{"compound": "tetragonal ordered HfGe₀.₅Si₀.₅O₄", "space_group": "I-4", "system": "vanadium-for-Hf substitution (site 2 of 2), 1 out of 4", "method": "DFT-r2SCAN", "calculated gap between the highest occupied and lowest unoccupied levels [eV]": 1.240}
{"compound": "tetragonal PdPt(110)", "space_group": "I4₁/amd", "system": "8.4 Å thin film", "method": "rev-vdW-DF2", "average DOS within approximately ±0.2 eV of the Fermi level [states/eV per atom]": 2.140}
{"compound": "AlN", "space_group": "Fm-3m", "system": "(001) surface, 10.1 Å film", "method": "DFT-r2SCAN", "VBM depth below vacuum [eV]": 4.9, "measured": "AlN (P63mc): ionisation energy 9.5 eV (air-exposed epitaxial film, unchanged after sputter and anneal, synchrotron ARUPS)"}
{"compound": "GeSb2S2Te2", "space_group": "R3m", "method": "rev-vdW-DF2", "calculated energy band gap [eV]": 0.0}
{"compound": "cubic InZnNiLu(110)", "space_group": "F-43m", "system": "9.1 Å thin film", "method": "DFT-PBE", "remark": "doubtful", "average DOS within approximately ±0.2 eV of the Fermi level [states/eV per atom]": 0.643}
{"compound": "Si (silicon)", "system": "neutral Li in an interstitial position, supercell of 32 atoms", "method": "PW91", "calculated largest spacing between adjacent energy levels near the Fermi level [eV]": 0.575, "calculated gap between the highest occupied and lowest unoccupied levels [eV]": 0.000, "measured": "undoped Si (diamond, Fd-3m): band gap 1.14 eV (298 K)"}
{"compound": "orthorhombic WNbVTaO₈", "space_group": "Imm2", "method": "DFT-PBE", "calculated energy band gap [eV]": 0.0}
{"compound": "orthorhombic MnK₂S₂", "space_group": "Ibam", "system": "Ba-for-K substitution, 12.5% Ba substitution", "method": "DFT-PBEsol", "lattice parameter a [Å]": 6.800, "unit-cell edge length b [Å]": 12.56, "c-axis length [Å]": 6.053, "avg. dopant–NN distance (10 neighbors) [Å]": 3.363, "change in cell volume per atom [%]": -1.401}
{"compound": "monoclinic Ti₂Zr₃HfN₆", "space_group": "Cm", "system": "neutral N self-interstitial, relative to the pure elements, supercell of 36 atoms", "method": "DFT-r2SCAN", "remark": "doubtful: it includes the strain energy of another functional's geometry", "E_form [eV]": 3.1}
{"compound": "trigonal YLuO₃", "space_group": "P3m1", "system": "Ba-for-Lu substitution, 1-in-6 doping, with +1% equibiaxial strain parallel to (0001)", "method": "PET-OMat-S+D3(BJ) (machine-learned potential)", "ΔE_sub [eV]": 5.2}
{"compound": "triclinic Ga₃Al₃PN₅", "space_group": "P1", "method": "DFT-PBEsol", "lattice parameter a [Å]": 5.614, "unit-cell edge length b [Å]": 5.627, "c-axis length [Å]": 5.640}
{"compound": "lautite (CuAsS)", "space_group": "Pnma", "system": "Al-for-As substitution, 1 out of 8", "method": "r2SCAN+D3(BJ)", "average DOS within approximately ±0.4 eV of the Fermi level [states/eV per atom]": 0.141}
{"compound": "orthorhombic TiZrHfN₃(010)", "space_group": "Imm2", "system": "6.7 Å thin film", "method": "PET-OMAD-S (machine-learned potential)", "γ_surf [J m⁻²]": 1.4}
{"compound": "trigonal ordered InP₀.₅Sb₀.₅(11-20)", "space_group": "P3m1", "system": "8.9 Å thin film", "method": "DFT-PBE", "VBM depth below vacuum [eV]": 4.9}
{"compound": "rhombohedral ordered CdS₀.₂₅Se₀.₂₅Te₀.₅", "space_group": "R3m", "system": "neutral S-on-Se antisite, relative to the pure elements, supercell of 32 atoms", "method": "PW91", "remark": "doubtful: it includes the strain energy of another functional's geometry", "E_form [eV]": 0.0}
{"compound": "3R-tungsten disulfide", "space_group": "R3m", "system": "sheet, 3 monolayers", "method": "DFT-PBEsol", "calculated minimum direct band gap [eV]": 1.827, "measured": "bulk WS2 (3R, R3m): smallest direct gap 2.06 eV (77 K, A exciton transition energy, exciton binding not added)"}